* SiH$_{2}$Cl$_{2}$ molecule adsorbed on an amorphous Si$_{2}$N$_{2}$O surface bearing 1.7 NH$_{2}$, 3.4 OH and 3.4 NH per square nanometer, non-dissociative adsorption, θ = 0.85 nm⁻²: r²SCAN+rVV10 (remark: one small patch, and a learned potential made the glass; the surface is metastable, as it has a lower form) minimum H-bond length, surface N-H···Cl (H···acceptor distance) 2.49 Å, largest change in Si-Cl bond length on adsorption 0.022 Å, largest change in Si-H bond length on adsorption -0.009 Å
* Si(nPr)(OMe)3 adsorbed on 4H-SiC(0001), with one OH on each top Si atom, non-dissociative adsorption, θ = 0.56 nm⁻²: r²SCAN+rVV10 (remark: an idealized termination) shortest O-H···O hydrogen bond length, from surface H to acceptor O 1.91 Å, largest change in Si-O bond length on adsorption 0.010 Å
* SiPh(OMe)3 adsorbed on α-cristobalite SiO2(101) with 4.9 single silanols per nm², non-dissociative adsorption, θ = 0.61 nm⁻²: r²SCAN+rVV10 shortest O-H···O hydrogen bond length, from surface H to acceptor O 1.73 Å, largest change in C-O bond length on adsorption 0.018 Å, largest change in Si-O bond length on adsorption 0.010 Å
* (3-aminopropyl)triethoxysilane adsorbed on Si(100)-(2×1), with one OH and one H on each dimer, and every OH on the same side of the row, coverage 0.42 per nm², intact: r²SCAN+rVV10 minimum H-bond length, surface O-H···N (H···acceptor distance) 1.65 Å, largest change in Si-O bond length on adsorption -0.015 Å, largest change in C-O bond length on adsorption 0.014 Å, maximum adsorption-induced C–C bond length change 0.010 Å